Simulation summary

With PBE+D3(BJ), we obtain for monoclinic CdSCl (P21/m) (remark: without LO-TO splitting) a highest optical phonon frequency at Γ of 321 cm^-1.
Calculations on tetragonal TiTaC2 (P4/mmm) with SevenNet-l3i5 (machine-learned potential) yield a Hill-averaged shear modulus G_H of 189.2 GPa, an E_Hill of 466.7 GPa, a C11 of 529.8 GPa, a C12 of 226.8 GPa, a C13 of 111.0 GPa and a C33 of 667.9 GPa.